Simulation summary

Calculations on the zinc chromium nitride Zn2CrN3 [#36] with r2SCAN + SOC yield a MCA constant of 0.0084 MJ/m³ and a magnetocrystalline anisotropy energy of 0.0035 meV per magnetic atom.
Calculations on amorphous Sc0.8Zr0.2O1.6 on 4H-SiC with r2SCAN (remark: a learned potential made the glass) yield an insulator mass density ρ of 4.080 g/cm³ and a high-frequency dielectric constant of the insulator of 4.300.
With r2SCAN, we obtain for BaPtP2O8 [#12] (T/K = 300) a median free path ℓ of the phonons that carry heat of 7.5 nm and a thermal-conductivity-weighted median phonon lifetime of 3.2 ps.
With r2SCAN0, we obtain for layered VLiO2 a formation energy of -2.85 eV/atom.
With r2SCAN, we obtain for AuZn2 intermetallic [#63] an Au-site V_zz of 1.21 ×10²¹ V/m², an asymmetry parameter of the electric field gradient at Au of 0.10, an Au NQCC (absolute value) of 16.1 MHz and a frequency of the uppermost Au NQR line of 8.05 MHz.
Calculations on Li2B3O4F3 [#19] (T/K = 300) with r2SCAN yield a percent 4-phonon contribution to τ⁻¹ of heat-carrying phonons of 11 and a percentage contribution of tunneling to thermal conductivity of 33.
With r2SCAN + SOC, we obtain for C14H12CdN8S2 [#2] (remark: The holes are so heavy that they may hop rather than move in bands, which the calculation assumes) a σ/τ at zero doping and T = 900 K of 1e-05 ×10¹⁸ per Ω m s.
With G0W0@r2SCAN, plus r2SCAN's shift by spin-orbit coupling, we obtain for tetragonal LaOCl [P4/nmm] (on the r2SCAN structure) a calculated E_g of 6.44 eV.
With r2SCAN, we obtain for Cu2IrO5 [C2/c] an Ir-site V_zz of -16.8 ×10²¹ V/m² and an asymmetry parameter of the electric field gradient at Ir of 0.46.
With r2SCAN, we obtain for SrPt2CuAl intermetallic [#119] a Pt-site V_zz of -17.5 ×10²¹ V/m² and an asymmetry parameter of the electric field gradient at Pt of 0.43.
Calculations on AuGeAs [C2] with r2SCAN yield an Au-site V_zz of 43.1 ×10²¹ V/m², an asymmetry parameter of the electric field gradient at Au of 0.13, an Au NQCC (absolute value) of 570 MHz, a frequency of the uppermost Au NQR line of 286 MHz and an asymmetry parameter of the electric field gradient at Ge of 0.10.
Calculations on Ibam Ba2ZnBi2(010) on I-42d SiO2(110) with r2SCAN+rVV10 yield a work of separation of 0.55 J m-2 and a potential step due to the interface dipole of -0.95 eV.
With r2SCAN + SOC, we obtain for ZrMnC [P-62m] an orbital moment per Zr atom (M ∥ c) of -0.009 μ_B, an orbital moment per Mn atom (M ∥ c) of 0.004 μ_B, an orbital moment μ_L of Zr for spins parallel to the a axis of -0.008 μ_B and an orbital moment μ_L of Mn for spins parallel to the a axis of 0.002 μ_B.
With r2SCAN + SOC, we obtain for Zr2V3Fe intermetallic [#166] an orbital moment per Fe atom (M ∥ c) of 0.039 μ_B, an orbital moment μ_L of V for spins parallel to the a axis of -0.023 μ_B and an orbital moment μ_L of Fe for spins parallel to the a axis of 0.033 μ_B.
Calculations on Fe incorporated on the Ti sublattice in BaTi2O5 (BT2) [#62] (4c position, (x, y, z) = (0.27, 0.25, 0.9)) with r2SCAN with HSE06 band edges yield a (1-/2-) double acceptor level below the conduction band of 0.43 eV.
With r2SCAN, we obtain for In2Ir2CoFeHf2 [#115] a J_s of 0.071 T and a spin polarization at the Fermi level of -8 %.
Calculations on the 193Ir Mössbauer spectrum of titanium iridium sulfide Ti3IrS8 [#166] with r2SCAN+rVV10 yield a quadrupole splitting ΔE_Q of Ir of -3.03 mm/s, an Ir-site V_zz of -19.6 ×10²¹ V/m² and an asymmetry parameter of the electric field gradient at Ir of 0.01.
With r2SCAN, we obtain for the 193Ir Mössbauer spectrum of Ta3Mo2Ir intermetallic [#123] a quadrupole splitting ΔE_Q of Ir of -4.21 mm/s, an Ir-site V_zz of -27.3 ×10²¹ V/m² and an asymmetry parameter of the electric field gradient at Ir of 0.00.
Calculations on interstitial Ti in Ti2SnO6 [P-31m] with DD-RSH-CAM yield a (4+/3+) transition level below the conduction band of 0.48 eV.
Calculations on the 193Ir Mössbauer spectrum of YSc2Ir intermetallic [#62] with r2SCAN yield a quadrupole splitting ΔE_Q of Ir of 4.60 mm/s, an Ir-site V_zz of 29.8 ×10²¹ V/m² and an asymmetry parameter of the electric field gradient at Ir of 0.00.
Calculations on the strontium thulium rhenium oxide Sr2TmReO6 [#225] with r2SCAN yield a Weiss temperature neglecting the 4f magnetic moments of 194 K.
Calculations on Sc4FeRu intermetallic [#123] with r2SCAN + SOC yield an orbital moment per Fe atom (M ∥ c) of 0.045 μ_B and an orbital moment μ_L of Fe for spins parallel to the a axis of 0.047 μ_B.
Calculations on the scandium aluminum chromium oxide Sc2AlCrO6 [#146] with r2SCAN + SOC yield a MCA constant of -0.025 MJ/m³ and a magnetocrystalline anisotropy energy of -0.016 meV per magnetic atom.
Calculations on Hf2Ir3Pt3 intermetallic [#47] with r2SCAN yield a Hf-site V_zz of 2.63 ×10²¹ V/m², a Hf NQCC (absolute value) of 214 MHz and a frequency of the uppermost Hf NQR line of 42.2 MHz.